Task: estimate the r²SCAN result for GdNiPd3In [R3m] (remark: doubtful: it includes the strain energy of another functional's geometry).
Answer: energy of formation -0.59 eV per atom

Q: What does optB88-vdW give for AuSi [P6_3/mmc]?
A: The energy of formation is 0.20 eV per atom.

Task: estimate the HSE06 result for RbSbSeTe [R3m].
Answer: energy of formation -0.63 eV per atom

Q: What does PET-OMat-S (machine-learned potential) give for PtFe6Ni7 [P4/mmm]?
A: The energy of formation is -0.05 eV per atom.

Task: estimate the r²SCAN result for FePd2PtNi4 [Pmmm].
Answer: energy of formation -0.07 eV per atom

Task: estimate the SOGGA11 result for Ag5Au3 [P4/mmm].
Answer: energy of formation -0.02 eV per atom

Task: estimate the PET-MAD-S 1.6 (machine-learned potential) result for Au6GaBi [Pmm2] (remark: doubtful: it relaxed to a cell whose proportions differ from the given one's by over 8%).
Answer: energy of formation 0.02 eV per atom

Q: What does TM give for C26H12Se8 [P-1] (remark: doubtful: it includes the strain energy of another functional's geometry)?
A: The energy of formation is 0.19 eV per atom.

Task: estimate the MACE-MPA-0 (machine-learned potential) result for Li2TaNbO6 [Imm2].
Answer: energy of formation -2.68 eV per atom

Task: estimate the optB86b-vdW result for Ti6PdSn [P3] (remark: doubtful: it includes the strain energy of another functional's geometry).
Answer: energy of formation -0.36 eV per atom

Q: What does WC give for PbPtO4 [P2/m]?
A: The energy of formation is -0.72 eV per atom.

Task: estimate the MACE-MPA-0 (machine-learned potential) result for Zr2CoPtCu2Sn2 [P-4m2].
Answer: energy of formation -0.43 eV per atom

Task: estimate the LDA result for Ti2Co2Al [Immm].
Answer: energy of formation -0.51 eV per atom

Q: What does PET-MAD-S 1.6 (machine-learned potential) give for La4CSeS [Imma]?
A: The energy of formation is -1.38 eV per atom.

Task: estimate the MS1 result for MnP-type WP [Pnma].
Answer: energy of formation -0.28 eV per atom

Q: What does HSE06 give for Ti3SnN [Cmcm]?
A: The energy of formation is -1.05 eV per atom.

Q: What does LDA give for Cu2Cr3NbS8 [R-3m] (remark: doubtful: it includes the strain energy of another functional's geometry)?
A: The energy of formation is -0.71 eV per atom.

Task: estimate the AM05 result for InAlAsSb [P2_1/m] (remark: doubtful: it includes the strain energy of another functional's geometry).
Answer: energy of formation -0.04 eV per atom

Task: estimate the MACE-MPA-0 (machine-learned potential) result for Mg3Zn3Se2Te4 [P3m1].
Answer: energy of formation -0.80 eV per atom

Task: estimate the rev-vdW-DF2 result for CaS2C2O6Br6 [R-3].
Answer: energy of formation -1.02 eV per atom

Q: What does BEEF-vdW give for Sc6ZnAl5 [Cmmm] (remark: doubtful: it includes the strain energy of another functional's geometry)?
A: The energy of formation is -0.45 eV per atom.

Q: What does PET-MAD-S 1.6 (machine-learned potential) give for BaHfSe3 [Amm2]?
A: The energy of formation is -1.86 eV per atom.

Q: What does PBEsol give for Ni3AgCu2Sn2 [R3m]?
A: The energy of formation is -0.04 eV per atom.

Q: What does SCAN give for TlSiP [R3m]?
A: The energy of formation is 0.17 eV per atom.